Calculated properties

| crystal | space group | system | method | result |
|---|---|---|---|---|
| Y$_4$PAsSb$_2$ | P2/m | - | DFT-PBEsol | volume 26 Å³/atom |
| HfZr$_2$C$_2$ | Immm | - | DFT-HSE06 | density of states within about 0.2 eV of the Fermi level 0.358 states/eV per atom; shear modulus (Hill average) 123.2 GPa; Young's modulus (Hill average) 299.7 GPa; Poisson's ratio (Hill average) 0.216; longitudinal speed of sound in a polycrystal 6.386 km/s; transverse speed of sound in a polycrystal 3.841 km/s |
| ZrPdAuIn | F$\bar{4}$3m | (111) in-plane biaxial strain of -2% | DFT (LDA) | density of states within about 0.2 eV of the Fermi level 0.446 states/eV per atom; mean Fermi velocity 5.760 10⁵ m/s |
| Ti$_2$PBi | P6$_3$/mmc | in the Ti$_2$PSb lattice | MS2 | density of states within about 0.2 eV of the Fermi level 0.346 states/eV per atom |
| Mg$_4$Cd$_3$Se$_5$Te$_2$ | R3m | - | DFT-r2SCAN | density of states within about 0.4 eV of the Fermi level 0.076 states/eV per atom |
| CuW$_3$ | Immm | in the TiW$_3$ lattice | MS0 | density of states within about 0.2 eV of the Fermi level 0.739 states/eV per atom; mean Fermi velocity 3.719 10⁵ m/s |
| CuInSe2 | R-3m | +1.5% biaxial strain in the (0001) plane | DFT-HSE06 | density of states within about 0.2 eV of the Fermi level 0.234 states/eV per atom; mean Fermi velocity 3.713 10⁵ m/s; energy relative to the unstrained cell 3.589 meV/atom; mean in-plane stress, positive in tension 1.890 GPa |
| Ba2GeTe3 | P-3m1 | - | PET-OMat-S (machine-learned potential) | formation energy -1.1 eV/atom |